Relaxed structures from a DFT study of the reaction NiCp(NO)* → Ni(NO)* + (Cp)* on Ni-terminated δ-Ni2Si(100) (axes b < a < c) precovered with 7.6 H per nm²

They can include metastable forms and reference structures, such as a clean host or a free molecule. Learned potentials proposed many of the starting structures, and made any amorphous part.

A slab (H8Ni48Si24), relaxed in rev-vdW-DF2 with the first 32 atoms held:
80
Lattice="10.2355 0 0 -0.551 10.2207 0 0 0 25" pbc="T T F"
Ni 0.311 1.679 6
Ni 7.85 4.234 6
Ni 5.154 6.789 6
Ni 2.457 9.344 6
Ni 4.737 0.949 6.646
Ni 2.041 3.504 6.646
Ni 9.58 6.059 6.646
Ni 6.883 8.614 6.646
Si 9.008 0.055 6.872
Si 6.311 2.61 6.872
Si 3.615 5.165 6.872
Si 0.918 7.72 6.872
Si 2.542 1.332 7.232
Si -0.155 3.887 7.232
Si 7.384 6.443 7.232
Si 4.687 8.998 7.232
Ni 8.507 2.226 7.459
Ni 5.81 4.782 7.459
Ni 3.114 7.337 7.459
Ni 0.417 9.892 7.459
Ni 6.777 0.401 8.104
Ni 4.081 2.956 8.104
Ni 1.384 5.511 8.104
Ni 8.923 8.067 8.104
Ni 0.762 2.154 8.508
Ni 8.3 4.709 8.508
Ni 5.604 7.264 8.508
Ni 2.907 9.819 8.508
Ni 9.268 0.329 9.154
Ni 6.571 2.884 9.154
Ni 3.874 5.439 9.154
Ni 1.178 7.994 9.154
Si 9.821 6.314 9.313
Si 7.136 8.891 9.34
Si 4.997 1.224 9.357
Si 2.293 3.769 9.362
Si 6.061 5.053 9.746
Si 8.743 2.48 9.781
Si 3.359 7.602 9.758
Si 0.669 10.139 9.762
Ni 2.788 1.591 9.941
Ni 4.924 9.265 9.946
Ni 0.079 4.114 10.015
Ni 7.616 6.71 9.975
Ni 4.593 3.425 10.539
Ni 1.802 5.973 10.508
Ni 9.352 8.541 10.521
Ni 7.221 0.879 10.555
Ni 0.344 1.61 11.036
Ni 7.84 4.314 11.011
Ni 5.143 6.808 11.046
Ni 2.432 9.298 11.084
Ni 9.57 6.06 11.544
Ni 4.675 0.922 11.6
Ni 1.964 3.427 11.625
Ni 6.841 8.577 11.568
Si 3.612 5.138 11.867
Si 0.877 7.659 12.076
Si 8.922 0.027 12.151
Si 6.224 2.521 12.198
Si 2.504 1.244 12.257
Ni 8.477 2.249 12.26
Si 4.637 8.955 12.277
Si 10.011 3.944 12.371
Si 7.41 6.452 12.361
Ni 3.067 7.256 12.434
Ni 5.794 4.758 12.483
Ni 0.356 9.826 12.453
Ni 6.724 0.35 12.886
Ni 3.995 3.006 12.917
Ni 1.426 5.451 12.934
Ni 8.912 8.092 12.921
H 2.484 3.854 13.194
H 9.21 2.956 13.499
H 6.561 5.619 13.57
H 4.937 4.123 13.703
H 0.304 4.79 13.848
H 2.373 6.532 13.768
H -0.306 9.072 13.786
H 8.113 7.135 13.873
